Computed values

With DFT-HSE06, we obtain for La on Hf's site near the interface of monoclinic HfO2(001) on amorphous SiO2 (0.9 Å into the monoclinic HfO2 from interface 2, at a site bonded to 7 O) (remark: one site in one model) a net spin magnetic moment in charge state +1 of 0.00 Bohr magnetons, a closest-neighbor bond length of the La atom, to O, charge state +1 of 2.172 Å and a net atomic charge on the La atom from IAO population analysis, charge state +1 of 1.18 e.